Computed values

SbO2 (antimony tetroxide) (space group #225); PBEsol; total DOS at the Fermi energy 0.472 states/eV per atom; average band velocity magnitude at E_F 3.956 10⁵ m/s; polycrystalline shear modulus in the Voigt-Reuss-Hill approximation 59.25 GPa; VRH Young's modulus 159.8 GPa; elastic stiffness coefficient c11 329.5 GPa; elastic stiffness coefficient c12 99.40 GPa
Hf4TiSnS12, 2D slab; HSEsol; calculated electronic band gap 1.26 eV
CdAl2Se4 (space group Fd-3m); PBE; lattice parameter a 10.96 Å; D_calc 4.873 g/cm^3; average nearest-neighbor distance 2.602 Å [experiment: a = 10.77 Å (spinel, metastable high-pressure phase), density 5.13 g/cm³ (spinel, metastable high-pressure phase, X-ray density)]
Al2SeS (space group #160); PBE+D3; elastic stiffness coefficient c13 10.22 GPa; elastic stiffness coefficient c33 37.31 GPa; elastic stiffness coefficient c44 8.65 GPa